hybrid DFT (HSE06) predicts that Cl on the O site in O19Ta6Te2 (space group P63/m) (Wyckoff site 12i, x = 0.06, y = 0.63, z = 0.56) has a transition level above valence band (+1/-1) of 3.19 eV and a transition level below conduction band (+1/-1) of 1.15 eV.
hybrid DFT (HSE06) gives Te on Bi's site in Ba4Bi2O (space group I4mm) (site 2a at 0 0 0.53) a transition level above valence band (+1/0) of 1.07 eV and a transition level below conduction band (+1/0) of 0.00 eV.